{"compound": "OH-covered a-SiO2 with 4.1 OH sites per nm²", "system": "reaction O-H* + SiH3(NiPr2) → O-SiH2(NiPr2)* + H2 (first ligand exchange), calculated in a cell of 1.45 square nanometers", "method": "HSE06-D3(BJ)//r²SCAN+rVV10 with a CCSD(T) cluster correction", "remark": "not checked against measurements; one patch of a glass that a learned potential made", "reactant E_ad (negative for exothermic adsorption) [eV]": -0.94, "energy of the separated products relative to the separated reactants [eV]": -1.78, "energy of reaction with all products still adsorbed, relative to the isolated reactants [eV]": -1.55}
{"compound": "otherwise H-covered Si(001)-2×1 with rebonded SB steps", "system": "reaction Si4H10(g) → Si2H5* + Si2H5* (dissociative adsorption) at two neighbouring rebonded atoms at a step's foot (bare Si and bare Si), 4.73 nm² cell", "method": "HSE06-D3(BJ)//r²SCAN+rVV10", "remark": "not checked against measurements", "pre-reaction adsorption energy, negative when bound [eV]": -1.04, "reaction energy relative to the separated reactants [eV]": -3.16}